DFT results

WC run on tantalum platinum silicide (Ta5Pt3Si8) in Pm, no. 6, (001)-plane biaxial strain: +0.75% finished: density of states within about 0.4 eV of the Fermi energy = 0.408 states/eV per atom